Calculated properties

TlSbPBr(112̄0) (space group R3m) (thickness t = 7.9 Å) was studied in DFT-PBEsol, where its mean distance to the closest neighbouring atom equals 2.721 Å, its slab thickness between the outermost nuclei equals 8.401 Å and its minimum interatomic distance equals 2.537 Å. Within DFT-PBEsol, ordered Cd₀.₄Hg₀.₄Zn₀.₂S(100) (space group Imm2) (thickness t = 6.1 Å) is found to have a mean distance to the closest neighbouring atom of 2.431 Å, a slab thickness between the outermost nuclei of 4.506 Å and a minimum interatomic distance of 2.293 Å.